Calculated properties

At the revTPSS level, trigonal Ni₄Bi₃PTe₄ (space group P3m1, #156) (remark: doubtful: it includes the strain energy of another functional's geometry) shows a mixing enthalpy with respect to P3m1 NiPTe and P3m1 NiBiTe of 9.891 meV/atom.